WC run on Cu2HgTiS4 (space group I-42m, No. 121), +1.5% uniaxial strain along [100] finished: calculated smallest direct gap = 0.567 eV
MS1 run on AuZn5 (space group P2_1/m, No. 11), -2.25% biaxial strain in the (010) plane finished: calculated band gap = 0.0 eV
PBEsol run on FeCoB2 (space group Amm2, No. 38), +3% biaxial strain in the (100) plane, other dimensions held finished: mean distance to the nearest neighbour = 1.994 Å, shortest distance from Co to its first shell of neighbours = 2.133 Å, longest distance from Co to its first shell of neighbours = 2.180 Å
r²SCAN run on 87R-SiC (space group R3m) finished: calculated band gap = 2.4 eV [measured: SiC (6H, P63mc): band gap = 2.86 eV (300 K)]
HSE06 run on EuCu2Al3 (space group P6/mmm, No. 191) (remark: doubtful: it includes the strain energy of another functional's geometry) finished: energy of formation = -0.3 eV per atom
LDA run on SiSn (space group P-3m1, No. 164), +1% uniaxial strain along [11-20] (remark: doubtful: the gap is so narrow that the bands may be crossed or inverted) finished: calculated band gap = 0.0 eV
HSE06 run on K2LiSb (space group Cmcm, No. 63) finished: calculated band gap = 1.4 eV
PBEsol run on Ga3TiSn2N2 (space group P3m1, No. 156), on the lattice of Sc3TiSn2N2 finished: calculated band gap = 0.0 eV